CHCHCCHCHO/Cu(111)
functional: rev-vdW-DF2
shortest C–Cu bond length between adsorbate and surface: 1.97 Å
shortest O–Cu bond length between adsorbate and surface: 1.98 Å
max. C-C bond length (adsorbate): 1.44 Å
C–O bond length in the adsorbate: 1.27 Å